Simulation summary

r2SCAN+rVV10//rev-vdW-DF2 run on reaction SiHCl₃* → SiHCl₂* + Cl* on Ru/Si-terminated CsCl-type RuSi(110) with 6.2 CO per nm² preadsorbed, in-plane cell area 0.97 nm² (remark: the same calculation in rev-vdW-DF2 missed its lab check on clean surfaces' barriers; the surface itself rearranges; DFT didn't follow the whole path) finished: transition-state energy relative to the separately adsorbed products = 1.96 eV
rev-vdW-DF2 run on surface reaction AlH(CH₃)₂(ads) → Al(CH₃)₂(ads) + H(ads) on Al/Ni-terminated NiAl(110) initially covered with CH₂CHCH₂ at 3.2 per nm², in-plane cell area 0.94 nm² (remark: this method missed its lab check on clean surfaces' barriers; the layer rearranges into a lower form than its reference) finished: transition-state energy relative to the separately adsorbed products = 0.32 eV
RPBE//rev-vdW-DF2 run on SiHCl₃* dissociation to SiHCl₂* + Cl* on the (112) face of Si-terminated tetragonal WSi₂ carrying 4.0 N(CH₃)₂ per nm², in-plane cell area 1.24 nm² (remark: the barrier may be too low, as DFT didn't follow the whole path) finished: transition-state energy relative to the separately adsorbed products = 0.75 eV, ETS relative to the gas-phase reactant = 1.51 eV
RPBE//rev-vdW-DF2 run on reaction Si3H8* → SiH3SiH2* + SiH3* on Ni-terminated δ-Ni2Si(100) (axes b < a < c) precovered with 5.7 CO per nm², in-plane cell area 1.05 nm² (remark: the layer rearranges into a higher form than its reference, and a lower one may exist; the barrier may be too high, as the path starts above the reactants' lowest state) finished: transition-state energy relative to the separately adsorbed products = 2.11 eV
optB88-vdW//rev-vdW-DF2 run on the reaction BH3* → BH2* + H* on Ir(111) precovered with 7.8 Cl per nm², 1.03 nm² cell (remark: the same calculation in rev-vdW-DF2 missed its lab check on clean surfaces' barriers; the layer rearranges into a higher form than its reference, and a lower one may exist; an adsorbed state may be short-lived; the search may have missed a lower arrangement of the layer; the saddle is mainly another motion than the bond's breaking; further bonds break past the saddle) finished: transition-state energy relative to the separately adsorbed products = 0.00 eV
RPBE//rev-vdW-DF2 run on CH₃CH₂I(ads) → C₂H₅(ads) + I(ads) on Mo(110) at a N(CH₃)₂ precoverage of 4.5 nm⁻², in-plane cell area 1.12 nm² (remark: the layer rearranges into a higher form than its reference, and a lower one may exist; the barrier may be too low, as DFT didn't follow the whole path) finished: transition-state energy relative to the separately adsorbed products = 0.79 eV
r2SCAN+rVV10//rev-vdW-DF2 run on decomposition of surface-bound SiH₂I₂ to surface-bound SiHI₂ and H on Si-terminated PtSi(011) (b < a < c) bearing an Pt precoverage of 17.7 per nm², in-plane cell area 1.58 nm² (remark: the same calculation in rev-vdW-DF2 missed its lab check on clean surfaces' barriers; a pose with a barely broken bond is lower; an adsorbed state may be short-lived; the saddle is mainly another motion than the bond's breaking) finished: transition-state energy relative to the separately adsorbed products = 1.32 eV
r2SCAN+rVV10//rev-vdW-DF2 run on reaction HCOOH* → HCO* + OH* on Ru(0001) precovered with 3.1 Me-amd per nm², 1.59 nm² cell, Me-amd: N,N'-dimethylacetamidinate (remark: the same calculation in rev-vdW-DF2 missed its lab check on clean surfaces' barriers; an adsorbed state may be short-lived) finished: transition-state energy relative to the separately adsorbed products = 1.19 eV
rev-vdW-DF2 run on Si₂H₆* → SiH₃SiH₂* + H* on Br-precovered, Si-terminated NbSi₂(10-12) (6.5 Br/nm²), in-plane cell area 1.53 nm² (remark: this method missed its lab check on clean surfaces' barriers; the surface itself rearranges; the layer rearranges into a higher form than its reference, and a lower one may exist; an adsorbed state may be short-lived; the saddle has no imaginary mode on a rigid slab; DFT didn't follow the whole path) finished: transition-state energy relative to the separately adsorbed products = 1.03 eV
RPBE//rev-vdW-DF2 run on reaction RhF5* → RhF4* + F* on Si-terminated MnP-type RhSi(011) (axes b < a < c) precovered with 7.6 F per nm², in-plane cell area 1.58 nm² (remark: the surface itself rearranges; an adsorbed state may be short-lived; the layer rearranges into a higher form than its reference, and a lower one may exist; the search may have missed a lower arrangement of the layer) finished: transition-state energy relative to the separately adsorbed products = 3.34 eV
rev-vdW-DF2 run on cleavage of Si₂H₆* into SiH₃SiH₂* + H* on a CoSi₂(111) slab terminated by Si and pre-covered by 5.4 SiCl per nm², in-plane cell area 1.12 nm² (remark: this method missed its lab check on clean surfaces' barriers; an adsorbed state may be short-lived) finished: transition-state energy relative to the separately adsorbed products = 1.32 eV
RPBE//rev-vdW-DF2 run on SiHI₂* → SiI₂* + H* on N-precovered, Si-terminated Mo₃Si(110) (14.8 N/nm²), in-plane cell area 1.35 nm² (remark: the surface itself rearranges; the layer rearranges into a lower form than its reference; the layer has a lower arrangement that the search missed; counts from the reactant's rearranged layer; the top may be too high, as its layer is in a higher form than the reactant's; may include a further rebuilding of the surface; the products may have a lower form, or attract; the top lies below the separated reactants or products) finished: transition-state energy relative to the separately adsorbed products = -0.69 eV
optB88-vdW//rev-vdW-DF2 run on SiH₃Cl* → SiH₃* + Cl* on Br-precovered, Si-terminated tetragonal MoSi₂(112) (6.5 Br/nm²), in-plane cell area 1.24 nm² (remark: the same calculation in rev-vdW-DF2 missed its lab check on clean surfaces' barriers; the surface itself rearranges; the layer rearranges into a higher form than its reference, and a lower one may exist; the layer has a lower arrangement that the search missed; the barrier may be too high, as the path starts above the reactants' lowest state) finished: transition-state energy relative to the separately adsorbed products = 1.99 eV
RPBE//rev-vdW-DF2 run on the reaction CoH(PF3)4* → Co(PF3)4* + H* on Co/Si-terminated CoSi(100) precovered with 5.1 P per nm², 1.56 nm² cell (remark: the surface itself rearranges) finished: transition-state energy relative to the separately adsorbed products = 0.67 eV
rev-vdW-DF2 run on reaction H2* + I* → HI* + H* on Al-terminated Al3Ti(110) precovered with 6.4 I per nm², in-plane cell area 1.4 nm² (remark: this method missed its lab check on clean surfaces' barriers; the layer has a lower arrangement that the search missed; the surface itself rearranges; a reactant or product has no intact minimum) finished: transition-state energy relative to the separately adsorbed products = 0.76 eV
r2SCAN+rVV10//rev-vdW-DF2 run on dissociation step O₂(a) → 2 O(a) on Rh(211) bearing an adlayer of 1.7 EtCp per square nanometre, in-plane cell area 1.78 nm² (remark: the same calculation in rev-vdW-DF2 missed its lab check on clean surfaces' barriers; the slab's lower magnetic state isn't used) finished: transition-state energy relative to the separately adsorbed products = 3.02 eV